Crystal, Space group, Method, E_f [eV atom⁻¹]
Y2ZnZrO6, P2_1/c, MACE-MPA-0+D3(BJ) (machine-learned potential), -3.25